We ran r²SCAN on hexagonal ordered Sc₁.₅Ga₀.₅N (space group P6₃/mmc, hexagonal) and found that its E_f is -1.7 eV atom⁻¹.
We ran r2SCAN+rVV10 on monoclinic CdBi₂O₄ (cadmium bismuth oxide) (space group C2/m, monoclinic) and found that its directionally averaged hole effective mass (harmonic mean) is 1.033 mₑ.
When SnTe3 (space group P4/nmm) is calculated with GGA-PBEsol, the volume is 31 Å3/atom.
We ran vdW-DF-C09 on tetragonal MnFe₃Pd intermetallic (space group I4mm, tetragonal) and found that its electronic DOS in a window of about ±0.2 eV centered on the Fermi energy is 1.182 states/eV per atom, its spin polarization around the Fermi energy is -4.37 % and its largest single-site spin moment (m_max) is 3.168 μ_B.
When rhombohedral Sc₂TiInO₆ (scandium titanium indium oxide) (space group R3, rhombohedral) is calculated with MACE-MPA-0 (machine-learned potential), the bulk modulus B0 is 156 GPa.
When tetragonal Cu₃BiO₄ (copper bismuth oxide) (space group I4̄2m, tetragonal) is calculated with r²SCAN, the theoretical VBM–CBM gap is 0.0 eV.
We ran CHGNet 0.3.0 (machine-learned potential) on trigonal PbV₂O₆ (lead vanadium oxide) (space group P3̄1m, trigonal) and found that its min. optical phonon freq. at Γ (imag. as negative) is -161.6 cm⁻¹.
We ran rVV10 on monoclinic C₃H₅AuFN (space group P2₁/m, monoclinic) and found that its directionally averaged hole effective mass (harmonic mean) is 2.185 mₑ.
We ran r2SCAN0 on orthorhombic Si₁₃C (space group Imm2, orthorhombic) and found that its theoretical VBM–CBM gap is 1.2 eV.
When orthorhombic ordered Cu₂ZnSi₀.₅Ge₀.₅O₂Te₂ (space group Amm2, orthorhombic) is calculated with MACE-MPA-0 (machine-learned potential) (remark: doubtful: it relaxed to a cell whose proportions differ from the given one's by over 8%; without LO-TO splitting), the highest-frequency Γ mode without LO–TO splitting is 681 cm⁻¹.
We ran GGA-PBEsol on tetragonal SrPb₂SnTe₄ (strontium lead tin telluride) (space group P4/mmm, tetragonal) and found that its conduction-band effective mass is 0.13 mₑ.
We ran HSE12+SOC on rhombohedral V₄C₃ (vanadium carbide) (space group R3̄m, rhombohedral) and found that its volume is 9 Å3/atom.
We ran r²SCAN on monoclinic Co₃Pt₃Cu intermetallic (space group Cm, monoclinic) and found that its total magnetic moment per atom is 1.0 μB/atom.
We ran GGA-PBEsol on rhombohedral BaSrRhGe (barium strontium rhodium germanide) (space group R3m, rhombohedral) (biaxially strained by -3% in the (0001) plane) and found that its electronic DOS in a window of about ±0.2 eV centered on the Fermi energy is 1.056 states/eV per atom, its strain energy is 17.97 meV atom⁻¹ and its avg. in-plane stress (+ = tension) is -2.974 GPa.
We ran OFR2 on orthorhombic CaIrIn₂ intermetallic (space group Cmcm, orthorhombic) and found that its electronic DOS in a window of about ±0.2 eV centered on the Fermi energy is 0.461 states/eV per atom.
We ran TASK on BaSr2S3 (space group C2/c) and found that its directionally averaged hole effective mass (harmonic mean) is 0.669 mₑ.
We ran r²SCAN on ZnTiH6 (space group R-3m) and found that its density is 3.848 g/cm^3, its mean NN distance is 1.732 Å, its unit-cell edge length a is 3.737 Å, its c-axis lattice parameter is 12.77 Å and its avg. NN distance at the H site (2 neighbors) is 1.675 Å.
We ran r2SCAN+SOC on rhombohedral KLuS₂ (potassium lutetium sulfide) (space group R3̄m, rhombohedral) and found that its theoretical Eg (direct) is 3.444 eV.
When ZnSiO3 (space group Amm2) is calculated with GGA-PBEsol, the shear modulus (VRH average) is 43.15 GPa, the Young's modulus E in the Hill approximation is 114.4 GPa, the VRH Poisson's ratio is 0.325, the longitudinal sound velocity vl (polycrystalline) is 6.808 km s⁻¹ and the S-wave velocity of the polycrystalline material is 3.463 km s⁻¹.
We ran GGA-PBEsol on orthorhombic Y₃TaO₇ (yttrium tantalum oxide) (space group Cmcm, orthorhombic) (biaxially strained by -2% in the (010) plane) (remark: doubtful) and found that its conduction-band effective mass is 1.18 mₑ.
We ran LDA+U on triclinic Nb₂O₅ (niobium oxide) (space group P1̄, triclinic) and found that its theoretical VBM–CBM gap is 2.7 eV. In experiments on Nb2O5 (amorphous), the band gap is 3.4 eV.
We ran GGA-PBEsol on cubic Rh₂₁B₆Sn₂ (space group Fm3̄m, cubic) and found that its volume is 13 Å3/atom.
When monoclinic K₂BiSbO₄ (space group C2, monoclinic) is calculated with r2SCAN+D3(BJ), the directionally averaged hole effective mass (harmonic mean) is 1.593 mₑ.
When orthorhombic CrFeIr₂ intermetallic (space group Pmmm, orthorhombic) (under biaxial strain of +3% in the (001) plane, other dimensions fixed) is calculated with GGA-PBEsol (remark: doubtful), the electronic DOS in a window of about ±0.2 eV centered on the Fermi energy is 1.051 states/eV per atom, the average Fermi velocity is 3.212 10⁵ m/s, the spin polarization around the Fermi energy is -8.70 %, the largest single-site spin moment (m_max) is 2.559 μ_B, the magneto-crystalline anisotropy energy per atom (positive values indicate an easy axis) is -0.426 meV atom⁻¹ and the volumetric magnetocrystalline anisotropy Kmc (positive for easy axis, negative for easy plane) is -5.073 MJ/m³.
When tetragonal SmTi₂AlN (samarium titanium aluminum nitride) (space group P4/mmm, tetragonal) is calculated with SevenNet-0 (machine-learned potential), the volume is 17 Å3/atom.
When orthorhombic AgRu₂Al₃In intermetallic (space group Amm2, orthorhombic) is calculated with r²SCAN, the volume is 15 Å3/atom.
When C4H5IN2O (space group P-1) (at 2 GPa) is calculated with rVV10 (remark: doubtful), the conduction-band effective mass is 1.36 mₑ.
When orthorhombic SrPdS₂O (space group Cmcm, orthorhombic) (cell parameters taken from SrNiS₂O) is calculated with GGA-PBEsol, the electronic DOS in a window of about ±0.2 eV centered on the Fermi energy is 0.446 states/eV per atom.
When PbTiTeO6 (space group P-6c2) is calculated with r²SCAN, the E_f is -2.0 eV atom⁻¹.
When RuCo2NiGe2 (space group P3m1) is calculated with r²SCAN (remark: doubtful), the E_f is 0.0 eV atom⁻¹.
We ran GGA-PBEsol on orthorhombic ordered Sc₂SSe₀.₅Te₁.₅ (space group Imm2, orthorhombic) and found that its volume is 23 Å3/atom.
We ran r2SCAN+D3(BJ) on orthorhombic CO₂ (space group Pnma, orthorhombic) (external pressure of 2 GPa) and found that its theoretical Eg (direct) is 7.551 eV.